DFT results

1. H-decorated V_O near the interface between Al2O3 and cation-terminated In0.5Ga0.5As(001), distance into In0.5Ga0.5As from interface 1: 0.1 Å (upper cation-terminated (001) face of In0.5Ga0.5As, Al2O3 overlayer): HISS (remark: one site in one model; the passivant doesn't stay bonded at the defect; not checked against measurements) binding energy Eb referenced to an isolated H atom, positive for a bound state, with the defect charge unchanged at +1 3.14 eV, binding energy Eb referenced to an isolated H atom, positive for a bound state, with the defect charge unchanged at 0 1.52 eV, binding energy Eb referenced to an isolated H atom, positive for a bound state, with the defect charge unchanged at -1 3.54 eV, binding energy of H in the p-type limit (EF at the In0.5Ga0.5As VBM, free-atom reference, positive if bound) 2.87 eV, energy cost of removing the bound H as a free atom with EF at mid-gap of In0.5Ga0.5As 2.46 eV, hydrogen binding energy referenced to the isolated atom in the n-type limit (Fermi energy at the CBM of In0.5Ga0.5As, positive if favorable) 2.04 eV
2. Mg on Ga's site with added H near the interface of Al2O3 on Al0.25Ga0.75N(0001), 3.5 Å into the Al0.25Ga0.75N from its (0001) gallium-face interface with Al2O3 (interface 1): DFT-r2SCAN (remark: one site in one model; its depth differs with its charge; not checked against measurements) binding energy Eb referenced to an isolated H atom, positive for a bound state, with the defect charge unchanged at 0 3.77 eV, binding energy of H in the p-type limit (EF at the Al0.25Ga0.75N VBM, free-atom reference, positive if bound) 3.77 eV, energy cost of removing the bound H as a free atom with EF at mid-gap of Al0.25Ga0.75N 2.44 eV, hydrogen binding energy referenced to the isolated atom in the n-type limit (Fermi energy at the CBM of Al0.25Ga0.75N, positive if favorable) 1.00 eV
3. N on Si's site with added H near the interface of pseudomorphic Si0.75Ge0.25 on Si(001), 7.9 angstroms inside the Si0.75Ge0.25 from interface 1: DFT-r2SCAN (remark: one site in one model; the passivant doesn't stay bonded at the defect; not checked against measurements) binding energy Eb referenced to an isolated H atom, positive for a bound state, with the defect charge unchanged at 0 2.67 eV, binding energy of H in the p-type limit (EF at the Si0.75Ge0.25 VBM, free-atom reference, positive if bound) 2.67 eV, energy cost of removing the bound H as a free atom with EF at mid-gap of Si0.75Ge0.25 2.67 eV, hydrogen binding energy referenced to the isolated atom in the n-type limit (Fermi energy at the CBM of Si0.75Ge0.25, positive if favorable) 2.45 eV
4. N replacing O, plus added H, near the interface of an amorphous Al2O3 layer on amorphous InGaZn4O7, depth in a-Al2O3 = 0.3 Å, relative to interface 1: HISS (remark: one site in one model; not checked against measurements) binding energy Eb referenced to an isolated H atom, positive for a bound state, with the defect charge unchanged at +1 4.35 eV, binding energy Eb referenced to an isolated H atom, positive for a bound state, with the defect charge unchanged at -1 -0.01 eV, dissociation energy for release of a free H atom, EF = E_CBM of a-InGaZn4O7 2.95 eV
5. a Ga vacancy with added H near the interface of SiO2 on the polar faces of GaN, 3.3 Å into the GaN from interface 1, the Ga face, (0001), of GaN against SiO2: DFT-HSE06 (remark: one site in one model; not checked against measurements) binding energy Eb referenced to an isolated H atom, positive for a bound state, with the defect charge unchanged at 0 4.86 eV, binding energy Eb referenced to an isolated H atom, positive for a bound state, with the defect charge unchanged at -1 4.90 eV, binding energy Eb referenced to an isolated H atom, positive for a bound state, with the defect charge unchanged at -2 5.03 eV, energy cost of removing the bound H as a free atom with EF at mid-gap of GaN 4.97 eV, hydrogen binding energy referenced to the isolated atom in the n-type limit (Fermi energy at the CBM of GaN, positive if favorable) 4.01 eV
6. N on C's site with added H near the interface of nitrided SiO2 on the polar faces of 4H-SiC, Si-face 4H-SiC(0001)/nitrided SiO2 interface 1, 6.4 Å on the 4H-SiC side: DFT-r2SCAN (remark: one site in one model; the passivant doesn't stay bonded at the defect; not checked against measurements) binding energy Eb referenced to an isolated H atom, positive for a bound state, with the defect charge unchanged at +1 -0.52 eV
7. a Ge dangling bond (backed by three Ge) with added H near the interface of GeO2 on Ge(110), 0.9 Å into the Ge from interface 1: HISS (remark: one site in one model; a lower structure may be missing; not checked against measurements) binding energy Eb referenced to an isolated H atom, positive for a bound state, with the defect charge unchanged at 0 3.19 eV, energy required to remove H as a free atom with EF at the top of the Ge valence band 3.19 eV, hydrogen binding energy referenced to the free atom for a Fermi level in the middle of the germanium band gap (positive when bound) 3.12 eV, binding energy Eb with respect to a free H atom (EF at the Ge CBM, Eb > 0 if bound) 2.65 eV
8. Sn replacing Ga, plus added H, near the interface of an amorphous HfO2 layer on amorphous InGa3Zn2O8, depth in a-InGa3Zn2O8 = 1.2 Å, relative to interface 1: HISS (remark: one site in one model; includes a wider rearrangement of the stack; not checked against measurements) binding energy Eb referenced to an isolated H atom, positive for a bound state, with the defect charge unchanged at +1 1.10 eV, Eb(H) at EF = EV of a-InGa3Zn2O8 (vs. free H atom, Eb > 0 means bound) 6.35 eV, binding energy of H relative to a free H atom (positive if bound), Fermi level at midgap of amorphous InGa3Zn2O8 4.44 eV, dissociation energy for release of a free H atom, EF = E_CBM of a-InGa3Zn2O8 2.54 eV